| Formula | Space group | Theory | Volume per atom [A^3/atom] |
|---|---|---|---|
| Ba2TaO4 | I4/mmm | SevenNet-0 (machine-learned potential) | 16.7 |
| rhombohedral ordered PbSe₀.₄Te₀.₆ | R3̄m, no. 166 | r²SCAN+rVV10 | 32.0 |